Relaxed structures from a DFT study of Ga on Hf's site near the interface of amorphous HfO2 on amorphous InGa3Zn2O8

They can include metastable forms and reference structures, such as a clean host or a free molecule. Learned potentials proposed many of the starting structures, and made any amorphous part.

A periodic cell (Ga31Hf39In10O160Zn20, net moment 1 μB), relaxed in r2SCAN:
260
Lattice="11 0 0 0 11 0 0 0 25.96" pbc="T T T"
O 6.094 8.485 0.058
Ga 0.838 4.852 0.161
O 0.639 1.346 0.383
Ga 1.819 9.315 0.533
O 4.265 0.013 0.65
O 4.548 5.503 0.784
O 3.462 8.413 0.811
Zn 4.753 1.917 0.941
O 10.26 5.849 0.946
O 0.403 8.14 0.903
In 9.761 2.426 1.115
O 7.666 9.94 1.273
O 1.824 5.494 1.642
Zn 7.26 0.836 1.689
O 7.172 5.844 1.696
Zn 7.037 7.924 1.683
In 9.817 9.762 1.794
O 1.118 10.369 1.937
Ga 4.538 9.707 1.989
Ga 1.436 1.286 2.122
Zn 5.715 4.504 2.085
O 3.174 2.045 2.173
O 6.222 2.575 2.161
In 3.546 6.717 2.281
Ga 0.559 6.768 2.275
O 8.908 7.78 2.313
O 9.331 0.8 2.442
O 0.591 3.018 2.396
Ga 8.894 5.615 2.506
O 8.9 3.721 2.558
Zn 2.646 3.85 2.715
O 5.239 8.032 2.827
O 5.823 0.026 2.937
O 1.818 7.835 3.089
O 4.246 4.904 3.41
O 3.436 10.136 3.441
O 10.597 5.817 3.542
Zn 7.576 2.839 3.639
Zn 4.105 0.991 3.656
Ga 1.614 9.634 3.691
Ga 0.158 4.075 3.884
O 10.272 9.592 3.946
O 1.191 0.728 4.057
O 8.19 6.016 4.287
In 10.096 0.747 4.477
In 8.994 7.947 4.485
Ga 6.741 10.626 4.464
O 1.888 4.277 4.574
Ga 5.378 7.841 4.692
O 7.046 8.859 4.717
O 8.027 0.955 4.917
O 3.483 6.918 4.915
O 10.241 2.946 5.018
O 6.622 3.53 5.113
O 3.703 1.943 5.23
Ga 3.462 5.073 5.162
Ga 7.211 5.176 5.546
O 1.624 9.302 5.556
O 5.896 6.422 5.719
O 5.872 0.245 5.968
In 1.915 1.247 5.992
Zn 5.054 2.894 6.155
Ga 2.76 8.031 6.157
O 9.723 7.893 6.442
O 4.571 8.696 6.369
O 10.805 0.307 6.532
Zn 0.01 9.306 6.642
Ga 7.458 1.119 6.748
Ga 10.442 3.383 6.788
O 4.061 4.511 6.841
Ga 4.743 10.39 7.11
O 1.049 2.627 7.309
O 10.537 5.13 7.291
O 7.937 5.185 7.273
O 3.026 0.016 7.386
Zn 5.659 7.24 7.405
O 6.301 2.318 7.575
O 9.08 2.302 7.555
Ga 9.12 6.608 7.613
O 2.012 7.446 7.729
O 8.3 10.75 7.77
Ga 9.926 0.607 8.193
O 7.401 7.645 8.235
Zn 0.925 5.873 8.281
O 0.381 9.824 8.645
O 5.764 10.415 8.63
In 7.691 3.602 8.671
Ga 4.207 4.665 8.77
Ga 7.444 9.421 8.85
O 4.542 6.657 8.88
Ga 2.188 10.34 8.89
Zn 1.764 2.656 9.016
Zn 5.454 1.549 9.182
O 3.769 2.866 9.155
O 10.2 6.896 9.205
Ga 2.846 7.391 9.455
O 6.01 4.623 9.586
O 2.366 5.467 9.601
O 3.45 9.182 9.581
O 1.942 0.776 9.968
O 9.903 1.004 10.024
Ga 10.718 8.692 10.004
O 7.167 2.049 10.086
O 8.945 9.33 10.121
In 6.324 6.646 10.182
O 8.863 4.161 10.441
O 6.426 8.836 10.482
O 1.33 7.84 10.605
Ga 9.555 5.873 10.678
Ga 4.87 9.901 10.652
O 4.831 0.726 10.789
O 1.146 3.148 10.763
Ga 8.307 0.935 11.011
Zn 0.478 0.45 11.136
In 3.291 2.013 11.218
O 8.148 6.863 11.188
Ga 1.845 4.817 11.422
Zn 7.21 3.482 11.546
O 3.547 4.043 11.698
O 10.972 5.327 11.696
Ga 7.958 8.809 11.684
O 5.074 6.708 11.867
O 0.076 9.612 11.859
In 10.265 3.159 12.032
O 7.698 10.681 12.21
O 4.538 9.411 12.388
O 8.337 2.111 12.497
Ga 4.734 5.085 12.54
Ga 1.127 8.051 12.5
O 10.965 1.3 12.809
O 2.105 6.333 12.83
O 2.797 0.945 12.933
O 6.247 4.157 12.98
Zn 5.689 8.077 13.187
O 1.275 3.724 13.338
O 10.583 7.415 13.416
O 7.593 8.244 13.38
Zn 10.365 10.425 13.467
Zn 3.451 10.232 13.638
O 9.701 4.208 13.828
Hf 0.246 5.528 13.889
Hf 7.399 0.818 14.088
Hf 1.538 1.937 14.115
O 2.106 8.636 14.056
O 4.306 5.263 14.388
Zn 8.922 7.46 14.554
O 5.708 2.046 14.707
Hf 3.173 6.941 14.722
O 8.917 10.693 14.728
O 4.916 7.962 14.965
O 0.543 10.845 15.05
Hf 5.756 4.039 15.056
O 8.437 2.149 15.338
O 6.118 10.629 15.267
O 1.659 5.685 15.385
O 2.997 2.439 15.507
O 3.301 10.581 15.533
O 7.346 5.073 15.613
O 10.073 5.961 15.631
O 0.346 2.256 15.749
Hf 9.149 4.087 15.837
Hf 9.925 0.873 16.103
Hf 4.587 1.007 16.115
O 7.948 7.902 16.165
Hf 1.556 9.488 16.165
Hf 6.156 8.878 16.434
O 2.698 7.699 16.611
O 10.989 8.129 16.713
O 5.402 3.97 17.04
O 10.957 4.153 17.092
Hf 0.688 6.23 17.109
Hf 1.812 3.02 17.162
O 10.116 10.404 17.489
O 5.937 1.231 17.604
O 5.473 7.194 17.561
O 8.442 4.295 17.75
Hf 6.85 5.638 17.829
Hf 9.128 8.512 17.755
O 3.484 1.904 17.896
O 9.513 1.866 17.873
O 4.929 9.723 17.922
O 7.486 9.72 17.896
O 2.125 10.137 17.895
O 2.179 4.849 18.036
Hf 3.682 8.082 18.451
O 1.03 1.804 18.562
O 8.235 6.869 18.704
Hf 5.26 2.858 18.813
Hf 10.054 3.679 18.932
O 10.749 5.793 18.939
O 1.65 7.534 18.998
Hf 10.079 0.447 19.238
Hf 6.407 10.969 19.211
Hf 2.679 0.521 19.327
O 6.098 4.764 19.452
O 10.132 8.468 19.557
O 3.82 6.451 19.688
O 6.912 2.113 19.792
O 4.628 0.952 19.977
Hf 1.775 5.647 19.96
O 3.246 9.439 20.089
O 8.369 10.832 20.106
O 0.768 10.822 20.198
O 0.737 3.916 20.343
O 8.874 4.561 20.327
O 9.858 2.103 20.448
O 4.179 3.465 20.454
Hf 9.463 6.542 20.487
Hf 0.966 8.8 20.532
O 6.141 9.78 20.909
O 2.369 1.623 21.132
Hf 4.726 5.339 21.224
Hf 7.572 3.296 21.277
O 0.407 6.826 21.301
O 8.048 7.722 21.335
Hf 0.556 2.279 21.523
O 2.653 5.637 21.799
Hf 8.101 9.668 21.791
Hf 4.386 9.085 21.863
O 10.267 9.487 21.948
Hf 4.188 2.058 22.045
O 6.626 4.938 22.02
O 5.288 7.215 21.976
O 2.276 8.486 22.166
O 4.237 0.001 22.523
O 6.209 2.173 22.507
O 9.112 5.791 22.564
O 8.685 2.811 22.907
O 4.241 4.015 22.941
Hf 7.187 6.732 22.977
O 0.474 3.472 23.113
Hf 1.661 6.826 23.137
O 0.416 0.946 23.233
O 7.091 8.778 23.437
O 8.649 10.773 23.49
Hf 9.664 4.346 23.823
Hf 10.653 10.167 23.759
O 3.147 1.71 24.017
O 0.324 8.229 24.009
O 4.309 8.958 23.977
Hf 7.064 2.253 24.407
O 0.275 5.808 24.505
O 5.716 6.122 24.469
O 3.098 6.499 24.534
Hf 3.905 10.85 24.56
O 6.074 0.351 24.7
Hf 1.272 2.192 24.66
O 8.345 6.828 24.821
Hf 4.135 4.616 24.854
O 1.901 10.287 24.947
O 7.979 4.042 24.971
Hf 7.438 9.932 25.089
Ga 4.604 7.587 25.198
O 5.404 3.036 25.384
O 2.301 3.864 25.414
Hf 10.148 7.364 25.402
O 10.636 3.498 25.518
O 9.572 9.458 25.504
Zn 7.109 5.564 25.776
O 8.172 1.369 25.934

A periodic cell (Ga31Hf39In10O160Zn20, charge +1), relaxed in HSE06:
260
Lattice="11 0 0 0 11 0 0 0 25.96" pbc="T T T"
Ga 0.758 4.871 0.152
O 0.641 1.331 0.358
Ga 1.858 9.283 0.529
O 4.255 0.036 0.61
O 3.545 8.359 0.724
O 4.481 5.431 0.822
O 6.345 9.097 0.821
Zn 4.716 1.938 0.932
O 0.423 8.113 0.874
O 10.171 5.87 0.969
O 7.435 10.027 1.01
In 9.775 2.348 1.085
O 1.76 5.471 1.63
Zn 7.238 0.95 1.655
O 7.179 5.731 1.733
In 9.921 9.738 1.807
Ga 4.689 9.727 1.945
O 1.145 10.341 1.915
Ga 1.45 1.263 2.111
Zn 5.666 4.462 2.137
Zn 6.979 7.645 2.121
O 3.163 2.037 2.173
O 6.181 2.561 2.171
Ga 0.524 6.745 2.277
In 3.51 6.674 2.289
O 8.902 7.93 2.306
O 9.26 0.691 2.359
O 0.56 2.955 2.396
O 8.886 3.588 2.547
Ga 8.907 5.455 2.511
Zn 2.63 3.834 2.716
O 5.869 0.008 2.937
O 5.155 7.924 2.906
O 1.819 7.816 3.038
O 3.474 10.108 3.339
O 4.198 4.901 3.433
O 10.582 5.741 3.523
Zn 4.107 0.956 3.649
Zn 7.561 2.769 3.683
Ga 1.675 9.618 3.683
Ga 0.169 4.01 3.896
O 1.204 0.696 4.042
O 10.307 9.596 3.962
O 8.165 6.037 4.222
In 10.109 0.715 4.476
In 9.021 7.949 4.476
Ga 6.761 10.593 4.466
O 1.879 4.229 4.572
O 7.037 8.811 4.623
Ga 5.314 7.81 4.756
O 8.042 0.938 4.902
O 10.243 2.902 5.026
O 3.436 6.887 4.977
O 6.589 3.567 5.073
O 3.719 1.877 5.243
Ga 3.425 5.05 5.189
Ga 7.223 5.187 5.529
O 1.65 9.28 5.535
O 5.905 6.413 5.748
O 5.906 0.196 5.967
In 1.924 1.215 5.998
Zn 5.057 2.885 6.157
Ga 2.751 8.019 6.209
O 9.743 7.863 6.414
O 4.567 8.681 6.378
O 10.811 0.286 6.52
Zn 0.028 9.293 6.635
Ga 7.474 1.084 6.759
Ga 10.455 3.355 6.8
O 4.045 4.484 6.844
Ga 4.757 10.376 7.118
O 7.975 5.163 7.235
O 1.056 2.582 7.307
O 10.561 5.102 7.292
Zn 5.681 7.215 7.444
O 3.031 10.979 7.382
O 6.327 2.3 7.552
O 9.089 2.282 7.557
Ga 9.132 6.596 7.608
O 1.994 7.454 7.764
O 8.322 10.72 7.756
Ga 9.934 0.586 8.188
O 7.427 7.633 8.226
Zn 0.911 5.872 8.319
O 0.389 9.825 8.646
O 5.793 10.397 8.612
In 7.696 3.597 8.661
Ga 4.211 4.663 8.775
O 4.534 6.649 8.896
Ga 7.454 9.4 8.852
Ga 2.199 10.334 8.904
Zn 1.779 2.65 9.019
Zn 5.476 1.539 9.182
O 3.774 2.874 9.166
O 10.196 6.888 9.201
O 6.025 4.64 9.544
Ga 2.842 7.385 9.48
O 2.366 5.466 9.623
O 3.452 9.174 9.593
O 1.954 0.776 9.97
O 9.892 0.98 10.013
Ga 10.721 8.698 10.009
O 7.173 2.071 10.087
O 8.946 9.313 10.127
In 6.313 6.632 10.216
O 8.859 4.169 10.435
O 6.421 8.822 10.477
O 1.32 7.84 10.614
O 1.109 3.151 10.749
Ga 9.547 5.876 10.678
Ga 4.866 9.885 10.679
O 4.831 0.704 10.774
Ga 8.306 0.953 11.006
Zn 0.473 0.47 11.123
In 3.318 1.995 11.207
O 8.141 6.862 11.18
Ga 1.834 4.79 11.427
Zn 7.23 3.498 11.558
O 3.533 4.015 11.713
O 10.963 5.336 11.701
Ga 7.945 8.817 11.681
O 5.077 6.668 11.887
O 0.091 9.621 11.858
In 10.267 3.175 12.041
O 7.687 10.701 12.196
O 4.518 9.377 12.392
O 8.355 2.121 12.494
Ga 1.123 8.053 12.505
Ga 4.715 5.056 12.558
O 10.976 1.318 12.805
O 2.104 6.34 12.841
O 2.807 0.966 12.93
O 6.236 4.14 12.999
Zn 5.687 8.064 13.198
O 1.274 3.743 13.32
O 10.585 7.421 13.422
O 7.591 8.259 13.371
Zn 10.389 10.448 13.46
Zn 3.444 10.236 13.62
O 9.706 4.219 13.84
Hf 0.249 5.54 13.882
Hf 7.403 0.827 14.08
Hf 1.542 1.956 14.095
O 2.092 8.637 14.074
O 4.309 5.255 14.407
Zn 8.91 7.474 14.535
O 5.712 2.06 14.733
Hf 3.172 6.94 14.72
O 8.929 10.722 14.709
O 4.917 7.951 14.983
Hf 5.771 4.05 15.069
O 0.556 10.873 15.059
O 8.439 2.163 15.333
O 6.121 10.643 15.27
O 1.66 5.69 15.383
O 2.991 2.436 15.509
O 3.305 10.583 15.526
O 7.357 5.074 15.639
O 10.086 5.963 15.637
O 0.34 2.3 15.721
Hf 9.165 4.092 15.843
Hf 9.934 0.898 16.078
Hf 4.588 1.003 16.107
O 7.958 7.921 16.168
Hf 1.571 9.494 16.15
Hf 6.16 8.882 16.428
O 2.694 7.699 16.613
O 10.992 8.146 16.722
Hf 1.808 3.031 17.141
O 5.426 4.032 17.084
O 10.963 4.163 17.11
Hf 0.679 6.242 17.088
O 10.105 10.426 17.466
O 5.93 1.255 17.601
O 5.489 7.21 17.582
Hf 9.129 8.538 17.744
O 9.536 1.905 17.848
O 8.457 4.329 17.773
Hf 6.848 5.634 17.848
O 3.488 1.937 17.891
O 4.935 9.736 17.92
O 7.482 9.734 17.89
O 2.165 10.112 17.895
O 2.178 4.866 18.022
Hf 3.686 8.101 18.436
O 1.044 1.769 18.517
O 8.235 6.895 18.717
Hf 5.255 2.865 18.811
Hf 10.054 3.713 18.939
O 10.751 5.82 18.941
O 1.663 7.553 19.015
Hf 10.123 0.49 19.192
Hf 6.415 10.994 19.188
Hf 2.684 0.535 19.297
O 6.198 4.726 19.532
O 10.121 8.493 19.567
O 3.837 6.457 19.684
O 6.906 2.127 19.788
Hf 1.777 5.663 19.92
O 4.623 0.98 19.965
O 3.26 9.442 20.104
O 8.4 10.86 20.06
O 0.793 10.832 20.172
O 0.757 3.929 20.315
O 9.908 2.115 20.417
O 8.915 4.597 20.39
O 4.21 3.517 20.474
Hf 9.437 6.591 20.467
Hf 0.969 8.827 20.523
O 6.164 9.834 20.913
O 2.372 1.665 21.094
Hf 7.446 3.439 21.211
Hf 4.678 5.402 21.269
O 0.373 6.836 21.286
O 8.028 7.773 21.354
Hf 0.565 2.312 21.502
Hf 8.172 9.718 21.725
O 2.62 5.673 21.779
Hf 4.399 9.159 21.833
O 10.325 9.505 21.946
Hf 4.159 2.109 22.032
O 5.258 7.291 22.016
O 6.569 5.059 22.105
O 2.238 8.501 22.196
O 4.2 0.049 22.515
O 6.159 2.277 22.477
O 9.061 5.908 22.655
O 8.588 2.916 22.849
O 4.193 4.072 22.966
Hf 7.151 6.857 23.013
O 0.429 3.503 23.102
Hf 1.526 6.83 23.068
O 0.485 0.968 23.209
O 7.127 8.943 23.431
O 8.782 10.888 23.399
Hf 9.616 4.37 23.786
Hf 10.767 10.181 23.756
O 3.119 1.761 24.031
O 0.25 8.214 24.016
O 4.375 9.026 23.999
Hf 7.008 2.4 24.357
O 0.171 5.83 24.537
O 2.931 6.443 24.505
Hf 3.898 10.92 24.546
O 6.052 0.472 24.598
Hf 1.233 2.242 24.647
O 5.612 6.319 24.591
O 7.93 4.162 24.945
Hf 4.057 4.613 24.889
O 8.203 7.033 24.912
O 1.907 10.23 24.924
Hf 7.592 10.238 24.894
Ga 4.282 7.569 25.059
O 5.363 3.094 25.394
O 2.239 3.885 25.427
Hf 10.067 7.404 25.428
O 10.579 3.5 25.51
O 9.627 9.584 25.528
O 8.164 1.393 25.8
Zn 7.056 5.653 25.796

A periodic cell (Ga31Hf39In10O160Zn20, charge -1), relaxed in HSE06:
260
Lattice="11 0 0 0 11 0 0 0 25.96" pbc="T T T"
Ga 0.843 4.861 0.136
O 6.064 8.474 0.059
O 0.666 1.359 0.391
Ga 1.813 9.326 0.542
O 4.263 0.011 0.65
O 4.537 5.497 0.779
O 3.449 8.422 0.817
O 10.269 5.853 0.918
O 0.412 8.139 0.891
Zn 4.771 1.904 0.964
In 9.785 2.442 1.126
O 7.721 9.941 1.241
O 1.814 5.493 1.624
Zn 7.312 0.825 1.668
O 7.176 5.813 1.706
Zn 7.009 7.912 1.713
In 9.779 9.758 1.812
Ga 4.536 9.702 1.987
O 1.096 10.364 1.95
Ga 1.437 1.273 2.134
Zn 5.706 4.505 2.09
O 3.171 2.034 2.186
O 6.227 2.577 2.169
In 3.53 6.713 2.251
Ga 0.544 6.766 2.259
O 8.936 7.752 2.341
O 0.606 3.004 2.405
O 9.367 0.826 2.455
Ga 8.892 5.635 2.518
O 8.949 3.736 2.58
Zn 2.624 3.844 2.712
O 5.206 8.014 2.839
O 5.812 0 2.933
O 1.812 7.818 3.081
O 4.213 4.914 3.401
O 3.419 10.128 3.429
O 10.608 5.802 3.526
Zn 7.58 2.86 3.612
Zn 4.098 0.975 3.657
Ga 1.616 9.616 3.685
Ga 0.132 4.061 3.872
O 10.233 9.604 3.961
O 1.189 0.717 4.08
O 8.215 6.013 4.317
Ga 6.732 10.612 4.448
In 10.094 0.741 4.479
In 8.976 7.955 4.486
O 1.867 4.26 4.579
Ga 5.358 7.823 4.694
O 7.025 8.846 4.708
O 8.028 0.917 4.932
O 3.471 6.906 4.94
O 10.252 2.931 5.03
O 6.634 3.538 5.102
O 3.711 1.916 5.248
Ga 3.43 5.066 5.151
O 1.6 9.27 5.545
Ga 7.215 5.178 5.555
O 5.899 6.419 5.723
O 5.865 0.222 5.959
In 1.916 1.257 5.99
Zn 5.067 2.899 6.139
Ga 2.746 8.025 6.16
O 9.704 7.89 6.444
O 4.554 8.688 6.366
O 10.791 0.304 6.55
Zn 10.994 9.31 6.639
Ga 7.437 1.087 6.739
Ga 10.45 3.378 6.791
O 4.054 4.504 6.827
Ga 4.732 10.38 7.099
O 1.05 2.611 7.316
O 10.541 5.122 7.295
O 7.943 5.177 7.281
Zn 5.651 7.243 7.404
O 3.012 10.997 7.375
O 6.314 2.305 7.566
O 9.088 2.315 7.572
Ga 9.123 6.597 7.609
O 2.017 7.435 7.734
O 8.286 10.754 7.787
Ga 9.901 0.628 8.185
O 7.389 7.639 8.24
Zn 0.917 5.881 8.285
O 5.759 10.392 8.609
In 7.687 3.591 8.671
Ga 4.216 4.661 8.749
O 0.398 9.796 8.654
O 4.534 6.649 8.883
Ga 7.434 9.409 8.85
Ga 2.188 10.334 8.889
Zn 1.776 2.648 9.021
Zn 5.468 1.531 9.18
O 3.768 2.877 9.164
O 10.19 6.882 9.21
Ga 2.842 7.383 9.456
O 6.013 4.631 9.552
O 2.361 5.462 9.608
O 3.438 9.174 9.592
O 1.948 0.771 9.969
O 9.895 0.978 10.02
Ga 10.718 8.68 10.003
O 7.17 2.056 10.097
O 8.943 9.308 10.123
In 6.318 6.638 10.178
O 8.862 4.153 10.446
O 6.419 8.833 10.481
O 1.324 7.821 10.611
Ga 9.549 5.86 10.68
Ga 4.856 9.886 10.669
O 4.821 0.706 10.776
O 1.122 3.146 10.762
Ga 8.308 0.941 11.013
Zn 0.473 0.442 11.124
In 3.306 1.997 11.209
O 8.138 6.849 11.169
Ga 1.838 4.804 11.409
Zn 7.244 3.481 11.566
O 3.526 4.015 11.716
O 10.966 5.321 11.702
Ga 7.948 8.805 11.674
O 5.094 6.662 11.868
O 0.086 9.599 11.857
In 10.285 3.151 12.052
O 7.695 10.688 12.205
O 4.522 9.371 12.385
O 8.37 2.104 12.501
Ga 4.727 5.053 12.541
Ga 1.127 8.033 12.5
O 10.993 1.291 12.811
O 2.103 6.317 12.832
O 2.816 0.952 12.93
O 6.226 4.111 12.987
Zn 5.693 8.055 13.186
O 1.268 3.713 13.349
O 10.591 7.402 13.422
O 7.601 8.242 13.362
Zn 10.395 10.425 13.469
Zn 3.453 10.22 13.626
O 9.707 4.201 13.832
Hf 0.255 5.519 13.89
Hf 7.416 0.8 14.094
Hf 1.56 1.93 14.116
O 2.107 8.615 14.057
O 4.309 5.247 14.387
Zn 8.919 7.463 14.537
O 5.73 2.027 14.727
Hf 3.179 6.928 14.72
O 8.936 10.688 14.725
O 4.925 7.935 14.97
Hf 5.75 4.019 15.065
O 0.551 10.819 15.061
O 8.467 2.131 15.341
O 6.133 10.613 15.27
O 1.665 5.684 15.383
O 3.019 2.43 15.509
O 3.306 10.573 15.524
O 7.344 5.043 15.616
O 10.086 5.939 15.634
O 0.382 2.224 15.758
Hf 9.153 4.077 15.838
Hf 9.945 0.856 16.108
Hf 4.602 0.981 16.123
O 7.964 7.894 16.163
Hf 1.576 9.464 16.167
Hf 6.164 8.853 16.438
O 2.716 7.688 16.609
O 0.002 8.109 16.723
O 5.411 3.956 17.05
O 10.963 4.126 17.09
Hf 0.687 6.202 17.109
Hf 1.826 2.996 17.166
O 10.106 10.385 17.492
O 5.95 1.211 17.607
O 5.493 7.174 17.568
O 8.454 4.277 17.749
Hf 6.856 5.607 17.84
Hf 9.134 8.491 17.758
O 9.537 1.847 17.877
O 3.499 1.884 17.891
O 4.934 9.7 17.905
O 7.485 9.687 17.902
O 2.14 10.118 17.892
O 2.174 4.834 18.028
Hf 3.69 8.061 18.456
O 1.055 1.775 18.558
O 8.245 6.845 18.702
Hf 5.272 2.83 18.821
Hf 10.068 3.66 18.938
O 10.758 5.77 18.942
O 1.663 7.516 19
Hf 10.091 0.427 19.242
Hf 6.418 10.948 19.213
Hf 2.692 0.5 19.327
O 6.118 4.727 19.457
O 10.138 8.441 19.555
O 3.822 6.416 19.677
O 6.92 2.09 19.799
O 4.64 0.932 19.962
Hf 1.778 5.633 19.959
O 3.268 9.421 20.081
O 8.379 10.812 20.1
O 0.785 10.798 20.188
O 0.752 3.893 20.332
O 8.89 4.536 20.332
O 9.896 2.077 20.44
O 4.202 3.444 20.462
Hf 9.466 6.523 20.49
Hf 0.966 8.78 20.532
O 6.152 9.769 20.902
O 2.388 1.603 21.13
Hf 4.72 5.326 21.236
Hf 7.552 3.297 21.282
O 0.415 6.809 21.295
O 8.059 7.707 21.336
Hf 0.579 2.259 21.525
O 2.654 5.628 21.794
Hf 8.104 9.651 21.795
Hf 4.399 9.082 21.869
O 10.278 9.476 21.938
O 6.622 4.941 22.013
O 5.281 7.204 21.964
Hf 4.202 2.05 22.062
O 2.284 8.472 22.144
O 4.264 0 22.529
O 6.217 2.175 22.513
O 9.112 5.787 22.565
O 8.692 2.807 22.888
O 4.242 4.009 22.94
Hf 7.185 6.729 22.981
O 0.489 3.456 23.105
Hf 1.674 6.824 23.136
O 0.422 0.94 23.237
O 7.062 8.769 23.409
O 8.656 10.73 23.489
Hf 9.677 4.331 23.805
Hf 10.656 10.157 23.753
O 3.158 1.698 24.015
O 0.347 8.227 23.999
O 4.285 8.956 23.961
Hf 7.082 2.265 24.43
O 0.28 5.807 24.481
O 5.72 6.115 24.465
O 3.11 6.497 24.527
Hf 3.923 10.843 24.569
O 6.111 0.339 24.73
Hf 1.285 2.189 24.665
O 8.341 6.885 24.815
O 7.973 4.09 24.91
Hf 4.152 4.617 24.858
O 1.917 10.296 24.96
Hf 7.436 9.874 25.112
Ga 4.617 7.595 25.184
O 5.408 3.034 25.391
O 2.307 3.867 25.398
Hf 10.161 7.37 25.393
O 10.648 3.5 25.508
O 9.596 9.444 25.483
Zn 7.137 5.596 25.78
O 8.223 1.476 25.927
